Computed values

monoclinic Sr2SiF8 (C2/m, monoclinic)
functional: DFT-r2SCAN
ΔHf: -3.9 eV per atom

hexagonal SnAl3Ga2Ba5 (P-6m2, hexagonal)
functional: MS-B86bl
remark: doubtful: it includes the strain energy of another functional's geometry
ΔHf: -0.5 eV per atom

monoclinic ordered Zr0.5Ti0.5Ge0.5Si1.5 (C2, monoclinic)
functional: r2SCAN+rVV10
remark: doubtful: it includes the strain energy of another functional's geometry
ΔHf: -0.5 eV per atom

BaSr4Ca (P4/mmm)
functional: mBEEF
remark: doubtful: it includes the strain energy of another functional's geometry
ΔHf: 0.0 eV per atom

rhombohedral VCu3Se3S (R3m, rhombohedral)
functional: AM05
ΔHf: -0.5 eV per atom

CaPS3 (C2/m), sheet, 1 layer
functional: PET-MAD-S 1.6+D3(BJ) (machine-learned potential)
ΔHf: -1.2 eV per atom

monoclinic K2IrBr6 (potassium hexabromoiridate(IV)) (C2/m, monoclinic)
functional: SevenNet-0 (machine-learned potential)
ΔHf: -1.1 eV per atom

monoclinic Ga2PdBa2 (C2/m, monoclinic)
functional: DFT-r2SCAN
remark: doubtful: it includes the strain energy of another functional's geometry
ΔHf: -0.5 eV per atom

Au4ZnGe (Fddd)
functional: vdW-DF2
remark: doubtful: it includes the strain energy of another functional's geometry
ΔHf: 0.2 eV per atom

P2WO8 (P-3m1), sheet, 1 layer
functional: rVV10
ΔHf: -2.0 eV per atom

Ag2NiGaF8 (Cmmm)
functional: DFT-HSE06
remark: doubtful: it includes the strain energy of another functional's geometry
ΔHf: -2.0 eV per atom

cubic CdAl3Pd12 (Im-3m, cubic)
functional: mBEEF
ΔHf: -0.6 eV per atom